DFT-PBEsol gives Na3TeF in Pm-3m (remark: doubtful) an extinction coefficient k at 193 nm of 2.510.
DFT-PBEsol gives ilmenite NiTiO3 in R-3 (remark: doubtful: two programs disagree under PBEsol) an extinction coefficient k at 193 nm of 1.134.
DFT (r2SCAN) predicts that K on the Sr site (K_Sr) in SrAu4In in F-43m (25% K) has an extinction coefficient k at 193 nm of 1.484.
DFT (r2SCAN) gives As on the Ta site (As_Ta) in cubic KTaO3 (25% As) (remark: doubtful: two programs disagree under PBEsol) an extinction coefficient k at 193 nm of 1.448.